Calculated properties

| crystal | system | theory | remark | shortest Cu–Cu bond length [Å] | largest bonded Cu–Cu distance [Å] | length of the Cu-N bond to the adsorbed species [Å] |
|---|---|---|---|---|---|---|
| Cu(100) (clean surface) | surface Cu atom (bonded to 8 Cu, and to N of the adsorbate; 0.1 Å above the adsorbate-free surface's top heavy atom; one of 3 alike) beside intact adsorbed N2O, coverage 0.99 × 10¹⁴ cm⁻² | r2SCAN+rVV10 | at best metastable, as a reacted form is lower | 2.48 | 2.71 | 1.94 |